{"compound": "Al(CH3)3 on the (10-15) surface of ruthenium precovered with 7.4 CH3 species per nm²", "system": "supercell area of 1.35 nm²", "method": "rev-vdW-DF2", "remark": "a bond is so stretched that an adsorbate may be little more than its pieces; the layer rearranges into a higher form than its reference, and a lower one may exist; an adsorbed state may be short-lived", "net Bader charge on the adsorbate [e]": 0.54, "work function change on adsorption [eV]": -0.12, "highest harmonic wavenumber of the adsorbate [cm-1]": 3043}
{"compound": "aniline adsorbed on α-cristobalite SiO2(101) with 4.9 Si-H per nm²", "system": "molecular adsorption, coverage 0.61 nm⁻²", "method": "r²SCAN+rVV10", "net Bader charge on the adsorbate [e]": 0.02, "vacuum level shift on adsorption [eV]": 0.18}
{"compound": "acetic acid adsorbed on Ge(111), with one H on each top Ge atom", "system": "molecular adsorption, coverage 0.80 nm⁻²", "method": "r²SCAN+rVV10", "net Bader charge on the adsorbate [e]": -0.03, "vacuum level shift on adsorption [eV]": -0.21}
{"compound": "SiCl4 on tetragonal WSi2(112), Si-terminated, precovered with CH3 (4.8 nm⁻²)", "system": "supercell area of 1.24 nm²", "method": "rev-vdW-DF2", "net Bader charge on the adsorbate [e]": 0.00, "work function change on adsorption [eV]": -0.03, "highest harmonic wavenumber of the adsorbate [cm-1]": 593}
{"compound": "tBuNH2 adsorbed on Si(111), with one H on each top Si atom", "system": "coverage 0.87 per nm², intact", "method": "r²SCAN+rVV10", "net Bader charge on the adsorbate [e]": 0.00, "vacuum level shift on adsorption [eV]": -0.33}
{"compound": "Cl* on Rh(111) with 9.9 pre-adsorbed AlCl* per nm²", "system": "supercell area of 1.01 nm²", "method": "rev-vdW-DF2", "remark": "the layer rearranges into a higher form than its reference, and a lower one may exist", "net Bader charge on the adsorbate [e]": -0.37, "work function change on adsorption [eV]": 0.22, "highest harmonic wavenumber of the adsorbate [cm-1]": 241}
{"compound": "Sc(N(CH3)2)2 adsorbed on Sc/Si-terminated ScSi(010) (axes c < a < b)", "method": "rev-vdW-DF2", "net Bader charge on the adsorbate [e]": -0.28, "work function change on adsorption (one adsorbate per 1.16 nm²) [eV]": -0.34, "highest harmonic wavenumber of the adsorbate [cm-1]": 2965}
{"compound": "SiHI2 adsorbed on Si-terminated C54 TiSi2(111) with 8.8 × 10¹⁴ atoms/cm² of predeposited Si", "system": "supercell area of 1.36 nm²", "method": "rev-vdW-DF2", "net Bader charge on the adsorbate [e]": -0.03, "work function change on adsorption [eV]": -0.08, "highest harmonic wavenumber of the adsorbate [cm-1]": 2141}